r2SCAN+rVV10 run on a-Sn0.56Ga0.23In0.21O1.78 (remark: a learned potential made the glass) finished: cv (harmonic, 100 K) = 0.163 J/g·K, cv (harmonic, 150 K) = 0.244 J/g·K, cv (harmonic, 200 K) = 0.306 J/g·K, cv (harmonic, 250 K) = 0.353 J/g·K, cv (harmonic, 300 K) = 0.388 J/g·K, cv (harmonic, 400 K) = 0.433 J/g·K